Simulation summary

Formula, Space group, System, Functional, Remark, Highest phonon wavenumber at q = 0 (without LO–TO splitting) [cm⁻¹]
Al4N3Sb, "P3m1, No. 156", at p = 3 GPa, r²SCAN, without LO-TO splitting, 814
WCo2, "Cmcm, No. 63", -, GGA-PBEsol, without LO-TO splitting, 270
SnGe5, "P3m1, No. 156", -, r²SCAN, without LO-TO splitting, 282
D019 Fe3Sn, "P6_3/mmc, No. 194", "+1% [1-100] uniaxial strain, lateral dimensions fixed", GGA-PBEsol, without LO-TO splitting, 267
Ba2MgIn3, "Cm, No. 8", at p = 0.5 GPa, MACE-MPA-0 (machine-learned potential), without LO-TO splitting, 199
Ti2Fe, "Cmcm, No. 63", -, HSE, without LO-TO splitting, 302
NbCo2Cu, "Fm-3m, No. 225", "+1.5% (001) biaxial strain, out-of-plane dimension fixed", PET-OMAD-S (machine-learned potential), without LO-TO splitting, 226
CoAl3, "P4/mmm, No. 123", -, HSE, without LO-TO splitting, 339